We ran HSE06 on triclinic OsCr3S4 (space group P-1) and found that its cell volume per atom is 13.8 Å^3/atom. We ran r2SCAN on orthorhombic Ag2GeTe3 (space group Imm2) and found that its lattice parameter a is 4.462 Å, its b is 13.23 Å, its c-axis length is 6.378 Å, its density ρ is 5.918 g/cm³, its mean nearest-neighbour (NN) spacing is 2.666 Å and its smallest interatomic separation is 2.585 Å. When hexagonal TiNi6Ge4 (space group P-6m2) is calculated with HSEsol, the cell volume per atom is 12.3 Å^3/atom. We ran r2SCAN on wurtzite-derived zinc titanium nitride and found that its cell volume per atom is 12.0 Å^3/atom. When zinc at the aluminum position (8-fold site) in tetragonal Al3Co2Nb (space group P4/mmm) (1 in 12) is calculated with HSE06, the ΔE_sub is 1.17 eV. We ran HSE06+D3 on monoclinic BiCaBS4 (space group C2/m) and found that its cell volume per atom is 23.4 Å^3/atom. We ran r2SCAN on the (110) surface of VO2 (space group Cmcm) (4.7 Å film) and found that its surface energy per unit area is 0.58 J m-2. We ran MS-PBEl on the (110) surface plane of tetragonal Pt2NbMg (space group P4/mmm) (8.1 Å film) and found that its work function φ is 4.44 eV. When aluminum at the cobalt position (site 2 of 3) in tetragonal Ni2Co5Fe7 (space group P4/mmm) (10% Al) is calculated with r2SCAN, the lattice parameter a is 2.793 Å, the c-axis length is 20.74 Å, the average bond length at the dopant site (8 nearest neighbors) is 2.517 Å and the relative change in volume per atom is 0.841 %. When Y2PtAl (space group P4/mmm) is calculated with MACE-MPA-0 (machine-learned potential), the C44 is 41.07 GPa, the Poisson's ratio (Hill) is 0.324, the longitudinal wave speed c_L in a polycrystal is 4.148 km/s, the transverse acoustic velocity v_T in polycrystalline form is 2.115 km/s and the Debye temperature from elastic constants is 249.3 K. We ran HSE06 on a neutral tantalum antisite on the aluminum site in tetragonal AlWTa2 (space group P4/mmm) (32-atom cell) and found that its density of states within about 0.4 eV of the Fermi energy is 0.434 states/eV per atom. We ran PBE0 on monoclinic SnHgAg2S2Se2 (space group C2) and found that its calculated width of the largest electronic gap close to E_F is 1.347 eV and its calculated HOMO-LUMO energy gap ΔE_HL is 1.347 eV.